[r2SCAN+rVV10] AgZn2InS4 in I-4: K0 = 73 GPa
[r2SCAN meta-GGA] SrIn2O4 in Fd-3m: K0 = 129 GPa
[r2SCAN+rVV10] Er2TeSe in R3m: K0 = 83 GPa
[r2SCAN+U] Cu6ScO8 in Fm-3m: K0 = 149 GPa
[r2SCAN+rVV10] Mg4ZnSe5 in I-4: K0 = 54 GPa
[r2SCAN meta-GGA] Co3CuN in Pm-3m: K0 = 214 GPa
[r2SCAN+rVV10] NbMoC in Fdd2: K0 = 278 GPa
[r2SCAN meta-GGA] Li2MgCdP2 in P-4m2: K0 = 58 GPa
[r2SCAN meta-GGA] Fe3Co3Si2 in R3m: K0 = 241 GPa
[r2SCAN meta-GGA] ZrFe3 in P6_3/mmc: K0 = 148 GPa
[r2SCAN meta-GGA] TiFe6Al6 in Immm: K0 = 137 GPa
[r2SCAN+U] Co3Al2Si3O12 garnet: K0 = 187 GPa
[r2SCAN+rVV10] Ga2Te5 in C2/m: K0 = 21 GPa
[r2SCAN+D4] As2SO6 in P21212: K0 = 26 GPa
[r2SCAN+U] Nd2NiMnO6 in P21/c: K0 = 176 GPa
[r2SCAN meta-GGA] ScTi2O5 in C2/c: K0 = 198 GPa
[r2SCAN meta-GGA] BaZrTeO6 in P-31c: K0 = 89 GPa
[r2SCAN+rVV10] Ti4NbIn3 in I4/mmm: K0 = 121 GPa
[r2SCAN+rVV10] Sc4GeS2 in Cmcm: K0 = 97 GPa
[r2SCAN meta-GGA] Au2Ta4O11 in Cc: K0 = 156 GPa
[r2SCAN+rVV10] RbGe3As3 in Pnma: K0 = 24 GPa
[r2SCAN meta-GGA] Hf7N8 in P-1: K0 = 250 GPa
[r2SCAN meta-GGA] Ba3CoO5 in P4/ncc: K0 = 67 GPa
[r2SCAN meta-GGA] CrB-type ZrAl: K0 = 115 GPa